First-principles data

Ga_Hf near the a-HfO2/a-In3GaZn2O8 interface (5.8 Å into the amorphous HfO2 from interface 1, at a site bonded to 6 O) was studied in hybrid DFT (HSE06) (remark: one site in one model; involves a charge at which the stack's own anions bond to each other; this method missed its lab check), where its effective Hubbard correlation energy U of the defect at charge 0 equals -1.07 eV.